In4NiSr [Cmcm, orthorhombic], relaxed using the r2SCAN functional, a the shortest axis and b the longest; LAK + Boltzmann transport with a constant mean free path (remark: not checked against measurements); transverse orbital magnetoresistance Δρ/ρ (averaged over three axes, with field times mean free path at 100 T nm) 3.6 %; transverse orbital magnetoresistance Δρ/ρ (averaged over three axes, with field times mean free path at 1000 T nm) 69 %; longitudinal orbital magnetoresistance Δρ/ρ (averaged over three axes, with field times mean free path at 100 T nm) 1.5 %; longitudinal orbital magnetoresistance Δρ/ρ (averaged over three axes, with field times mean free path at 1000 T nm) 21 %
amorphous phase of In-Ga-Zn-O with 1:1:2 cation stoichiometry, O atom (bonded to 2 In, 1 Ga and 1 Zn; 3.99 Å from the defect) at an O vacancy (charge 0; the missing O was bonded to 3 In and 1 Zn; nearest metals In at 1.8 Å, Zn at 1.8 Å, In at 2.2 Å, In at 2.9 Å and Zn at 3.7 Å); HSE06 on r2SCAN geometries (remark: such values missed their lab check; a learned potential made the glass); quadrupole coupling C_Q of ¹⁷O -3.16 MHz
β-Si3N4 [P63/m, hexagonal], V(N)–C(Si), charge -2, C1 symmetry, atom: the defect's C, with 2 N and 1 Si as neighbours; r2SCAN meta-GGA (remark: further local modes may be missing); on-site force constant (stiffest axis, with all other atoms held) 33.5 eV/Å²; on-site force constant (middle axis, with all other atoms held) 27.8 eV/Å²; on-site force constant (softest axis, with all other atoms held) 9.43 eV/Å²
2H-AlN, N(Al) center, charge -1, spin 1/2, about Cs symmetry, nucleus: Al with 4 N at 1.87 to 1.95 Å, 2.33 Å from the atom with the most spin, mean of 2 alike; PBEsol on HSE06 geometries; quadrupole coupling eQVzz/h of ²⁷Al 5.12 MHz; net spin on the atom (in its Voronoi cell) 0.019 electrons
SiBr2 adsorbed on Si-terminated tetragonal MoSi2(112); r2SCAN+rVV10//rev-vdW-DF2 (remark: the same calculation in rev-vdW-DF2 missed its lab check on binding energies); harmonic free energy of adsorption at 10 Pa (200 °C) -1.22 eV; harmonic free energy of adsorption at 10 Pa (300 °C) -0.96 eV; harmonic free energy of adsorption at 10 Pa (400 °C) -0.69 eV
Si(100)-(2×1):Br with one Br per dimer Si atom, one impact of a neutral 15 eV Ar atom, incident along the normal, aimed at a point 0.1 Å from the middle of the widest gap between the top atoms, on a line that passes 1.90 Å from Si 1.2 Å below the top and 0.15 Å from Si 2.5 Å below the top, slab at 0 K; r2SCAN molecular dynamics (remark: the total energy wasn't well conserved; one trajectory, not a mean); greatest recoil energy of any of the slab's Si atoms 2.69 eV; greatest recoil energy of any of the slab's Br atoms 0.42 eV
uncovered (110) surface of TiO2 in the rutile structure, top Ti atom (originally bonded to 5 O), surface unit cell of 1.15 nm²; r2SCAN+rVV10 (remark: sensitive to the slab's thickness); Bader charge of the Ti atom 2.33 e; length of the Ti atom's shortest bond to the surface 1.79 Å
cyclo[C(CHCH2)CHCHCHCH]_ads → cyclo[C(CHCH)CHCHCHCH]_ads + H_ads at the nickel (111) surface; RPBE//rev-vdW-DF2; activation barrier from the adsorbed reactant 0.71 eV
zinc-blende InP [F-43m], Be on In's site, charge -1, no free-carrier scattering, 1e20 defects/cm³, 300 K, relaxation-time approximation; HSE06 (partly with r2SCAN force constants) + T-matrix and Boltzmann transport (remark: the same calculation in r2SCAN missed its lab check on dopants that give free carriers; the defect's scattering is probably a little low); phonon frequency (below which 50% of the heat is carried) 1.3 THz; phonon mean free path (below which 50% of the heat is carried) 560 nm
Sc-substituted wurtzite AlN (41.7% of all cation sites) with neighboring c-plane cation layers filled one by one, Al28Sc20N48 supercell, cell shape and volume relaxed to zero stress; r2SCAN+rVV10; lattice constant a 3.269 Å; lattice constant c 5.163 Å
4H-SiC [P63mc], Pt on C's site, 4H polytype, quasi-cubic (k) C site, charge +2, no free-carrier scattering, averaged over directions; HSE06 (partly with r2SCAN force constants) + T-matrix and Boltzmann transport (remark: the same calculation in r2SCAN missed its lab check on dopants that give free carriers; the defect's scattering is probably a little low; rough, as it's largely extrapolated to long waves; from a small supercell, whose images affect the defect strongly); lattice thermal conductivity at 300 K (1e21 defects/cm³) 30.3 W/(m K)
reaction Ir(acac)3(g) + 21/2 O2(g) → Ir(s) + 9 CO2(g) + 6 CO(g) + 15/2 H2(g) + 3 H2O(g), acac: acetylacetonate; ωB97M(2) with measured sublimation enthalpies (remark: the same calculation in ωB97M-V missed its lab check); reaction enthalpy at 298 K -38.52 eV
WCl(NH2)(g) dissociating to WCl(g) and NH2(g); ωB97M-V//ωB97X-D3(BJ) (remark: not checked against measurements; a ground state's spin is unsure); bond dissociation energy at 0 K 4.19 eV
freestanding (011)-oriented HfO2 thin film 8 cation layers thick, cut from the ferroelectric orthorhombic Pca2_1 phase, polar axis along c, under -3% biaxial strain, 1 OH⁻ adsorbed on the positive surface and 1 H⁺ on the negative surface per 35 Å² cell; LDA on r2SCAN+rVV10 geometries (remark: not checked against measurements); energy of the equally strained crystal that it was cut from relative to the bulk monoclinic (P21/c) phase without strain 87.9 meV per cation
coherent epitaxial Ta film on Zr(0001); RPBE (remark: the same calculation in r2SCAN+rVV10 missed its lab check on wetting; the slab's magnetism may be an artefact); energy per atom to add monolayer 1 from the unstrained bulk metal (negative if it wets) 0.97 eV; energy per atom to add monolayer 2 from the unstrained bulk metal 0.14 eV; energy per atom to add monolayer 3 from the unstrained bulk metal 0.33 eV; change in surface energy from the first monolayer, against the bulk metal 1.68 J/m²; binding energy per atom of the first monolayer against free atoms (positive if bound) 6.51 eV
Si–Ge bond cleavage in SiH2(OH)-Ge(SiH3)3 (a cluster model of SiGe) by OH⁻ in aqueous solution, adduct-free direct pathway, 1 M etchant, 3 added explicit waters; ωB97M-V/SMD//B3LYP-D4 (remark: this method missed its lab check; the change with temperature is unreliable; ωB97M-V's barriers for Ge and SiGe are far above those from measured etch rates); Gibbs energy barrier at 80 °C (largest rise from the reactants or any minimum reached first) 63.1 kJ/mol; log10 of the Eyring rate per bond in s⁻¹ (80 °C, 1 mol/L of etchant) 3.5
isolated GaN(0001) slab of 2 cation planes built from the P6_3mc wurtzite phase, 2×2 slab model with a 35 Å² cross section, F⁻/H⁺ added to the positive/negative side, 3 per side; LDA on r2SCAN+rVV10 geometries (remark: not checked against measurements; sensitive to the arrangement of H); vacuum level at the polarization's positive face minus that at its negative face 3.06 eV
AlAs [F-43m], intrinsic stacking fault on (111), in a short supercell; r2SCAN meta-GGA; expansion normal to the fault 0.022 Å
amorphous InZnO_x (In/Zn = 1/3), O atom (bonded to 4 Zn; 3.78 Å from the defect) at interstitial H (charge -1; as a hydroxyl; nearest metals Zn at 2.2 Å, In at 2.4 Å, Zn at 2.5 Å, In at 2.6 Å and Zn at 2.6 Å); HSE06 on r2SCAN geometries (remark: such values missed their lab check; a learned potential made the glass; it may ionize in a larger cell; metals trap two of the electrons, and in HSE06 such forms are almost never as stable as charge +1; includes a lasting rearrangement of the glass); quadrupole coupling C_Q of ¹⁷O -2.28 MHz
ZnGaInO4 [P2/m, monoclinic], O(i)–Mg(Zn), cation-ordered cell, minimum-energy defect configuration for every charge state; HSE06 hybrid DFT (remark: the supercell may bias an open shell's anisotropy; not checked against measurements); change in formation energy at a hydrostatic volume change of -1.5% (charge +1, Fermi level at the valence band top) 177 meV; change in formation energy at a hydrostatic volume change of +1.5% (charge +1, Fermi level at the valence band top) -177 meV; change in formation energy at -2% biaxial strain in the (001) plane (charge +1, Fermi level at the valence band top) 7 meV; change in formation energy at +2% biaxial strain in the (001) plane (charge +1, Fermi level at the valence band top) -1 meV; change in formation energy at -1% strain under uniaxial stress along [100] (charge +1, Fermi level at the valence band top) 11 meV; change in formation energy at +1% strain under uniaxial stress along [100] (charge +1, Fermi level at the valence band top) -13 meV
a-SiO2 (4.1 OH/nm²), reaction O-H* + MoCl5 → O-MoCl4* + HCl at a full inhibitor layer of trimethoxy(phenyl)silane (bound by SiPh(OMe)3 + H* → SiC8H11O2* + CH4O; 2.1 per nm²), 1.45 nm² surface unit cell; optB88-vdW//r2SCAN+rVV10 (remark: not checked against measurements; an unconfirmed saddle; one patch of a glass that a learned potential made; the slab has a lower form); transition-state energy (relative to the separated reactants) 0.03 eV; activation barrier (from the adsorbed state) 0.89 eV; shift of the transition-state energy by the inhibitor (inhibited less uninhibited surface, each at its best site) 0.65 eV
the reaction N2H4* → NH2NH* + H* on Ru(0001) precovered with 2.5 acac per nm², 1.59 nm² cell, acac: acetylacetonate; optB88-vdW//rev-vdW-DF2 (remark: the same calculation in rev-vdW-DF2 missed its lab check on clean surfaces' barriers; the barrier may be too high, as the path starts above the reactants' lowest state); activation barrier from the adsorbed reactant 1.29 eV; reverse activation barrier from the separately adsorbed products 1.07 eV
gas-phase dissociative electron attachment e⁻ + AlMe2(nBu) → AlMe2⁻ + nBu; B2GP-PLYP-D3(BJ)//ωB97X-D3(BJ) (remark: not checked against measurements); thermochemical threshold energy at 0 K 2.47 eV
the gas-phase reaction Ta((CH3)3CN)(N(CH3)2)3 → TaH((CH3)3CN)(N(CH3)2)2 + CH3NCH2; optB88-vdW//PBE0-D3(BJ) (remark: not checked against measurements); reaction enthalpy at 298 K 176.2 kJ/mol